Computed values

rhombohedral Sb (space group R-3m) | r2SCAN+rVV10 | density: 6.59 g/cm³ | cohesive energy: 2.80 eV/atom | states at Fermi level: 0.074 per eV per atom [expt.: density 6.69 g/cm³ (hexagonal, 293 K), cohesive energy 62 kcal/mol (heat of sublimation)]
LaSc19Hf4N24 (space group I4/mmm) | DFT (r2SCAN) | shear modulus: 165 GPa | Young's modulus: 395 GPa
Mg3 N4 W1 (space group I4̄2m, No. 121) | r2SCAN+rVV10 | density: 5.06 g/cm³ | energy above competing phases: 39 meV/atom | cohesive energy: 5.19 eV/atom
Al1 Fe1 Mn2 Nb2 (space group Cmcm, No. 63) | DFT (r2SCAN) | shear modulus: 94 GPa | Young's modulus: 234 GPa
Sr7Ag7CuHg(AsO4)8 (space group P1) | r2SCANh | calculated band gap: 1.79 eV
Mo1 N2 Na1 (space group P6₃/mmc, No. 194) | DFT (r2SCAN) | shear modulus: 72 GPa | Young's modulus: 188 GPa
Ag1 Au5 Pd3 (space group P31m, No. 157), (112̄2)-oriented surface | DFT (r2SCAN) | surface energy: 1.20 J/m2
As1 F1 Sr1 Zn1 (space group R3̄m, No. 166) | r2SCAN+rVV10 | magnetic moment: 0.00 μB/atom
(AsH3)(H2S)3(As4S4)4 (space group P1) | hybrid DFT (HSE06) | calculated least direct gap: 2.77 eV
Bi1 Pb1 Rh1 (space group Fmmm, No. 69) | DFT (r2SCAN) | magnetic moment: 0.00 μB/atom
B6 Li1 Si1 (space group R3̄m, No. 166) | DFT (r2SCAN) | bulk modulus: 172 GPa
Au2 Cd1 O4 (space group I4₁/a, No. 88), (110)-oriented surface | r2SCAN+rVV10 (remark: a learned potential puts a cut that couldn't be used 0.17 J/m² lower) | semilocal ionisation energy: 6.34 eV | semilocal electron affinity: 4.61 eV